Computed values

- Mg2HgSeTe2 in I-4m2, +1.2% biaxial strain in the (001) plane: HSE06@PBE calculated electronic band gap 1.58 eV
- Au3In2Ag in C2/m: r²SCAN calculated electronic band gap 0.00 eV
- AlN, sheet: revPBE+D3 calculated electronic band gap 3.52 eV
- ordered InGa0.5Al0.5O3 in R3, [0001] axis strained uniaxially by +2.25%: HSE06@PBE calculated electronic band gap 3.33 eV
- ZnSnO2 in P4mm: PBE calculated electronic band gap 1.51 eV
- HfZr2GeO8 in Amm2, at p = 3 GPa: PBE0@PBE calculated electronic band gap 5.03 eV
- ordered Ge0.125Si0.875 in Amm2: GFN1-xTB (tight binding) calculated electronic band gap 0.25 eV
- rutile NiF2 in P42/mnm: PBEsol (remark: doubtful) calculated electronic band gap 1.09 eV; vs expt.: band gap 9.0 eV
- MnP-type PtGe in Pnma, +0.5% isotropic strain within the (001) plane: PBEsol calculated electronic band gap 0.00 eV; vs expt.: unstrained PtGe (B31, Pnma): band gap 0 eV (a metal, no gap)
- TaSnS2Se2 in P3m1, -2.4% biaxial (0001) strain at constant perpendicular cell length: optB88-vdW calculated electronic band gap 0.00 eV
- TiNbCo6 in P4/mmm, [001] axis strained uniaxially by +1%: PBE calculated electronic band gap 0.00 eV
- LiZnNbO4 in P4122: PBEsol calculated electronic band gap 2.87 eV
- AuCrO2 in R-3m: WC (remark: not the ground state) calculated electronic band gap 0.59 eV
- ordered W0.5Mo0.5Al5 in P312, [1-100] axis strained uniaxially by -0.5%: PBE calculated electronic band gap 0.00 eV
- Cd3SSeTe in Imm2: HSE06@PBE calculated electronic band gap 1.15 eV
- In6NAs5 in P3m1: PBE calculated electronic band gap 0.00 eV